- trigonal ordered Mg0.5Cd0.5Se (space group P3m1), (11-20) facet, t_film = 8.6 Å: HSEsol ionization potential 6.75 eV
- In2PSb (space group P3m1), (11-20) surface, 8.9 Å film: GGA-PBE ionization potential 4.93 eV
- CdI2-type HfS2, two-dimensional (2D) nanosheet, 2 layers thick: PBE0@PBE ionization potential 7.21 eV
- rhombohedral ordered PbSe0.5Te0.5 (space group R-3m), (11-20) facet, t_film = 9.0 Å: GGA-PBE ionization potential 4.81 eV
- trigonal TlAlPAs (space group P3m1), (11-20) facet, t_film = 12.3 Å: GGA-PBE ionization potential 4.80 eV
- 3C-SiC (space group F-43m), (110) surface, 9.3 Å film, hydrogen-capped: GGA-PBE ionization potential 5.10 eV
- InGaN2 (space group R3m), (11-20) surface, 6.8 Å film: vdW-DF-cx ionization potential 5.32 eV
- Mg6S3Te2Se (space group P31m), (10-10) surface, 19.2 Å film: GGA-PBE ionization potential 5.87 eV
- monoclinic Ga2AlPAs2 (space group Cm), (010) facet, t_film = 7.9 Å: HSE06@PBE ionization potential 5.64 eV
- rutile ZnF2 (space group P42/mnm), (001) surface, 7.8 Å film: HSE06@PBE ionization potential 9.47 eV
- Hg4CdSeTe4 (space group R3m), (11-20) surface, 4.6 Å film: PBE+D3(BJ) ionization potential 5.07 eV
- monoclinic ordered MoS1.5Se0.5 (space group C2/m), two-dimensional (2D) nanosheet, 3 layers thick: r²SCAN (remark: doubtful) ionization potential 5.18 eV
- rock salt CaSe, (110) facet, t_film = 6.2 Å: MS2 ionization potential 4.10 eV
- MgZr2O5 (space group Cmcm), (001) surface, 5.2 Å film: PBE+rVV10L ionization potential 5.45 eV
- 2H-SnS2 (space group P-3m1), two-dimensional (2D) nanosheet, 2 layers thick: PBE+D3(BJ) ionization potential 6.72 eV [experiment: SnS2 (P-3m1): ionisation energy 6.54 eV]
- tetragonal ordered Hf0.5Ti0.5O2 (space group I4_1md), (110) facet, t_film = 4.7 Å: GGA-PBEsol ionization potential 7.84 eV
- GaBi2SbTe6, two-dimensional (2D) nanosheet: PBE0@PBE ionization potential 5.64 eV
- aragonite-type SrCO3, (001) facet, t_film = 4.2 Å: PBEsol+D3(BJ) ionization potential 4.69 eV
- wurtzite MgO (space group P6_3mc), (10-10) facet, t_film = 8.6 Å: GGA-PBEsol ionization potential 5.50 eV [experiment: MgO (Fm-3m): ionisation energy 6.7 eV (MIES)]
- SnS, two-dimensional (2D) nanosheet: HSE06 ionization potential 4.81 eV
- tetragonal CsTlClI (space group P4mm), (110) facet, t_film = 10.2 Å: GGA-PBEsol ionization potential 4.89 eV
- rhombohedral Sr2NF (space group R-3m), (11-20) facet, t_film = 7.6 Å: GGA-PBE ionization potential 2.41 eV
- Ga2AsSb (space group P3m1), (11-20) surface, 8.3 Å film: LDA ionization potential 5.14 eV
- orthorhombic Ta2O5 (space group Cmmm), (010) facet, t_film = 19.5 Å: PW91 ionization potential 5.65 eV